## bare Ru(0001) vs. a-SiO2 (4.1 OH/nm²), initial uptake of tricarbonyl(trimethylenemethane)ruthenium after the inhibitor 1,3-dimethylimidazol-2-ylidene (100 Pa; a layer with a one-molecule gap in each cell wherever it stays, which leaves SiO2 with none), partial pressure of the precursor: 10 Pa
transition-state theory on rev-vdW-DF2//r2SCAN+rVV10 (no better than guessing on published processes) results
remark: this method missed its lab check on sticking probabilities; first steps on ideal surfaces, not a film's selectivity; one patch of a glass that a learned potential made; the reference surface relaxed to a lower form; the slab has a lower form; this approach missed its lab check on selectivity; uptake on Ru(0001) is rough; uptake on SiO2 may be too high
log10 of the ratio of the uptake rate on Ru(0001) to that on SiO2 at 150 °C: -0.4